DFT results

| formula | symmetry | system | theory | remark | IP [eV] | observed |
|---|---|---|---|---|---|---|
| HfZrTi2O8 | Imm2 | (100) surface, 10.1 Å film | SCAN | - | 7.44 | - |
| Ga2Al2C3 | R-3m | (11-20) surface plane, 8.4 Å thin film | PBE+D3(BJ) | - | 4.78 | - |
| FePS3 (iron phosphorus trisulfide) | - | neutral V_P in a sheet, cell size N_atoms = 30 | DFT-PBEsol | - | 5.20 | - |
| Sr2HfZrO6 | P21/c | (001) surface, 11.7 Å film | r²SCAN+rVV10 | - | 6.04 | - |
| Bi2O2S (bismuth oxysulfide) | I4/mmm | (101) surface plane, 7.3 Å thin film | r²SCAN+D3(BJ) | - | 5.05 | - |
| Na2LiCo3O6 | C2/m | (100) surface plane, 12.6 Å thin film | LDA+U | - | 4.16 | - |
| Ga2CO | R3m | (11-20) surface, 8.2 Å film | DFT-PBE | - | 5.00 | - |
| In3GaSe3S | Pm | sheet, 2 layers | HSE06@PBE | - | 6.08 | - |
| La2GaAlO6 | R-3 | (11-20) surface plane, 8.1 Å thin film | DFT (LDA) | - | 6.51 | - |
| phenacite-type germanium nitride | - | (0001) surface plane, 4.6 Å thin film | DFT-PBE | - | 6.06 | - |
| Cs5Sr2Sb3 | I4/mmm | (100) surface plane, 11.7 Å thin film | DFT-r2SCAN | - | 1.99 | - |
| ordered AlP0.75As0.25 | R3m | (11-20) surface plane, 7.8 Å thin film | DFT (LDA) | - | 5.76 | - |
| Al2S3 (aluminum sulfide) | R-3c | (10-11) surface plane, 7.5 Å thin film | DFT-PBEsol | - | 6.87 | - |
| Ga3InN4 | Cm | (010) surface, 8.3 Å film | HSE06@PBE | - | 6.39 | - |
| Al2O3 (alumina) | P3121 | (0001) surface plane, 8.3 Å thin film | DFT (LDA) | - | 7.28 | - |
| In2AlP3 | Imm2 | (010) surface, 18.2 Å film | PW91 | - | 5.32 | - |
| wurtzite zinc selenide | P63mc | (10-10) surface plane, 3.4 Å thin film | HSE06@PBE | - | 6.40 | ZnSe (phase not stated): ionisation energy 6.82 eV (photothreshold) |
| rutile hafnium oxide | - | (001) surface plane, 6.4 Å thin film | DFT (LDA) | - | 6.78 | - |
| ZnO | F-43m | (110) surface, 8.0 Å film | DFT-r2SCAN | - | 6.07 | ZnO (P63mc): ionisation energy 7.82 eV (photothreshold) |
| Pb6SSe5 | C2/m | (010) surface plane, 19.7 Å thin film | HSE06@PBE | - | 4.84 | - |
| ordered Sc0.5Ga0.5N | P3m1 | (11-20) surface plane, 6.8 Å thin film | SCAN | - | 4.62 | - |
| beta-gallium oxide | - | (100) surface plane, 17.9 Å thin film | HSE06@PBE | - | 8.39 | - |
| Hg3S2Se | Cm | (010) surface plane, 19.0 Å thin film | PBE+D3 | - | 5.45 | - |
| 1T-hafnium diselenide | - | 2D form, thickness of 4 layers | PBE+D3(BJ) | - | 5.43 | - |
| ordered PbS0.5Se0.5 | P4/nmm | (100) surface plane, 4.3 Å thin film | DFT-r2SCAN | - | 4.99 | - |
| ordered W0.5Mo0.5Se2 | Pmma | 2D form, number of layers: 1 | HSE06@PBE | - | 5.32 | - |
| PbO (lead(II) oxide) | Pmn21 | 2D form, thickness of 4 layers | PBE+D3(BJ) | - | 4.56 | - |
| skippenite (Bi2Se2Te) | - | 2D form, thickness of 3 layers | r²SCAN+D3(BJ) | - | 5.62 | - |
| Al2Ga2P2AsSb | Cm | (010) surface plane, 4.0 Å thin film | DFT-PBEsol | - | 5.48 | - |
| SrPbHf2O6 | I-42m | (100) surface plane, 8.6 Å thin film | WC | - | 5.56 | - |
| Tl2O (thallium(I) oxide) | R-3m | 2D form, thickness of 2 layers | rev-vdW-DF2 | - | 4.91 | - |
| Ge4S2SeTe | - | 2D form | PBE+rVV10L | doubtful | 4.27 | - |